Calculations on t-HfO₂:Y (P42/nmc) with 6.25% Y on the cation sublattice and 1.56% charge-compensating V_O on the O sublattice (coherent with the (111) plane of the polar phase at -3% biaxial strain, in its own most stable orientation, one SQS supercell (Hf₃₀Y₂O₆₃)) with DFT (r2SCAN) (remark: the same calculation in r2SCAN+rVV10 missed its lab check; the tetragonal cell is distorted, and is tetragonal only on average) yield a relative energy (polar Pca2_1 film = 0) of -28.0 meV per formula unit. With r2SCAN+rVV10, we obtain for P42/nmc tetragonal ZrO₂ containing 6.25% tin on the metal sites (coherent with the (111) plane of the polar phase at +2% biaxial strain, in its own most stable orientation, one SQS supercell (Zr₃₀Sn₂O₆₄)) (remark: this method missed its lab check; the tetragonal cell is distorted, and is tetragonal only on average) a relative energy (polar Pca2_1 film = 0) of 12.0 meV per formula unit. With HSE06 on r2SCAN+rVV10 geometries, we obtain for the nonpolar orthorhombic Pbcn polymorph of Hf₀.₅Zr₀.₅O₂ (coherent with the (011) plane of the polar phase at +2% biaxial strain, in its own most stable orientation, one SQS supercell (Hf₁₆Zr₁₆O₆₄)) (remark: not checked against measurements) a relative energy (polar Pca2_1 film = 0) of 42.3 meV per formula unit. With HSE06 on r2SCAN+rVV10 geometries, we obtain for t-Hf₀.₅Zr₀.₅O₂:Zn (P42/nmc) with 3.12% Zn on the cation sublattice and 1.56% charge-compensating V_O on the O sublattice (coherent with the (111) plane of the polar phase at +2% biaxial strain, in its own most stable orientation, one SQS supercell (Zr₁₆Hf₁₅ZnO₆₃)) (remark: the same calculation in r2SCAN+rVV10 missed its lab check; the tetragonal cell is distorted, and is tetragonal only on average) a relative energy (polar Pca2_1 film = 0) of 12.6 meV per formula unit. With HSE06 on r2SCAN+rVV10 geometries, we obtain for the antipolar Pbca phase of ZrO₂ with Be substituted on 3.12% of the cation sites and 1.56% of the O sites vacant for charge compensation (coherent with the (111) plane of the polar phase at -2% biaxial strain, in its own most stable orientation, one SQS supercell (Zr₃₁BeO₆₃)) (remark: not checked against measurements) a relative energy (polar Pca2_1 film = 0) of -20.3 meV per formula unit. With HSE06 on r2SCAN+rVV10 geometries, we obtain for La-doped monoclinic ZrO₂ (P21/c) with La on 6.25% of cation sites and charge-compensating vacancies on 1.56% of O sites (coherent with the (111) plane of the polar phase at +2% biaxial strain, in its own most stable orientation, one SQS supercell (Zr₃₀La₂O₆₃)) (remark: not checked against measurements) a relative energy (polar Pca2_1 film = 0) of -3.6 meV per formula unit. Calculations on Al/Nb co-doped tetragonal HfO₂ (P42/nmc) with 6.25% Al and 6.25% Nb on the cation sites (coherent with the (001) plane of the polar phase at -2% biaxial strain, in its own most stable orientation, one SQS supercell (Hf₂₈Al₂Nb₂O₆₄)) with r2SCAN+rVV10 (remark: this method missed its lab check; the tetragonal cell is distorted, and is tetragonal only on average) yield a relative energy (polar Pca2_1 film = 0) of 28.5 meV per formula unit. With DFT (PBEsol), we obtain for tetragonal (P42/nmc) Hf0.5Zr0.5O2 with Sn on 6.25% of the cation sites (clamped to the polar phase's (111) plane at 0% biaxial strain, in its own lowest orientation, one quasi-random Hf15Zr15Sn2O64 cell) (remark: the same calculation in r2SCAN+rVV10 missed its lab check) a relative energy (polar Pca2_1 film = 0) of 47.2 meV per formula unit. With r2SCAN+rVV10, we obtain for Pca2₁ HfO₂ with 6.25% Ti on the cation sites (coherent with the (001) plane of the polar phase at +1% biaxial strain, in its own most stable orientation, one SQS supercell (Hf₃₀Ti₂O₆₄)) (remark: not checked against measurements) a relative energy (polar Pca2_1 film = 0) of -5.0 meV per formula unit. With DFT (LDA), we obtain for t-HfO₂:Al (P42/nmc) with 12.5% Al on the cation sublattice and 3.12% charge-compensating V_O on the O sublattice (coherent with the (001) plane of the polar phase at 0% biaxial strain, in its own most stable orientation, one SQS supercell (Hf₂₈Al₄O₆₂)) (remark: the same calculation in r2SCAN+rVV10 missed its lab check; a more distorted form of the stress-free polar phase is lower; the tetragonal cell is distorted, and is tetragonal only on average) a relative energy (polar Pca2_1 film = 0) of -45.3 meV per formula unit. With DFT (r2SCAN), we obtain for vacancy-compensated Mg-doped Pca2₁ Hf₀.₅Zr₀.₅O₂, Mg on 6.25% of cation sites and vacancies on 3.12% of O sites (coherent with the (001) plane of the polar phase at +2% biaxial strain, in its own most stable orientation, one SQS supercell (Hf₁₅Zr₁₅Mg₂O₆₂)) (remark: not checked against measurements) a relative energy (polar Pca2_1 film = 0) of -14.4 meV per formula unit. With r2SCAN+rVV10, we obtain for monoclinic P21/c HfO₂ doped with 12.5% Ti on the cation sites (coherent with the (001) plane of the polar phase at -2% biaxial strain, in its own most stable orientation, one SQS supercell (Hf₂₈Ti₄O₆₄)) (remark: not checked against measurements) a relative energy (polar Pca2_1 film = 0) of -45.0 meV per formula unit. Calculations on the antipolar Pbca phase of Hf₀.₅Zr₀.₅O₂ with Sr substituted on 6.25% of the cation sites and 3.12% of the O sites vacant for charge compensation (coherent with the (111) plane of the polar phase at +2% biaxial strain, in its own most stable orientation, one SQS supercell (Hf₁₅Zr₁₅Sr₂O₆₂)) with DFT (LDA) (remark: not checked against measurements) yield a relative energy (polar Pca2_1 film = 0) of -13.5 meV per formula unit. With DFT (r2SCAN), we obtain for polar orthorhombic (Pca21) Hf0.5Zr0.5O2 with Ba on 3.12% of the cation sites and compensating vacancies on 1.56% of the O sites (clamped to the polar phase's (111) plane at -1% biaxial strain, in its own lowest orientation, one quasi-random Zr16Hf15BaO63 cell) (remark: not checked against measurements) a relative energy (polar Pca2_1 film = 0) of 0.0 meV per formula unit. Calculations on vacancy-compensated La-doped Pca2₁ ZrO₂, La on 12.5% of cation sites and vacancies on 3.12% of O sites (coherent with the (001) plane of the polar phase at +2% biaxial strain, in its own most stable orientation, one SQS supercell (Zr₂₈La₄O₆₂)) with r2SCAN+rVV10 (remark: not checked against measurements; the polar phase is strongly distorted; the best-oriented polar phase is strongly distorted) yield a relative energy (polar Pca2_1 film = 0) of -16.0 meV per formula unit. Calculations on vacancy-compensated Er-doped Pca2₁ ZrO₂, Er on 6.25% of cation sites and vacancies on 1.56% of O sites (coherent with the (001) plane of the polar phase at +2% biaxial strain, in its own most stable orientation, one SQS supercell (Zr₃₀Er₂O₆₃)) with HSE06 on r2SCAN+rVV10 geometries (remark: not checked against measurements) yield a relative energy (polar Pca2_1 film = 0) of -14.7 meV per formula unit. With DFT (r2SCAN), we obtain for Gd-doped monoclinic ZrO₂ (P21/c) with Gd on 12.5% of cation sites and charge-compensating vacancies on 3.12% of O sites (coherent with the (001) plane of the polar phase at +2% biaxial strain, in its own most stable orientation, one SQS supercell (Zr₂₈Gd₄O₆₂)) (remark: not checked against measurements; a more distorted form of the stress-free polar phase is lower) a relative energy (polar Pca2_1 film = 0) of -66.8 meV per formula unit. With DFT (PBEsol), we obtain for polar orthorhombic (Pca21) Hf0.5Zr0.5O2 with Ca on 6.25% of the cation sites and compensating vacancies on 3.12% of the O sites (clamped to the polar phase's (001) plane at -2% biaxial strain, in its own lowest orientation, one quasi-random Hf15Zr15Ca2O62 cell) (remark: not checked against measurements) a relative energy (polar Pca2_1 film = 0) of -23.7 meV per formula unit. With DFT (PBEsol), we obtain for the antipolar Pbca phase of HfO₂ with Gd substituted on 12.5% of the cation sites and 3.12% of the O sites vacant for charge compensation (coherent with the (001) plane of the polar phase at 0% biaxial strain, in its own most stable orientation, one SQS supercell (Hf₂₈Gd₄O₆₂)) (remark: not checked against measurements) a relative energy (polar Pca2_1 film = 0) of -1.6 meV per formula unit.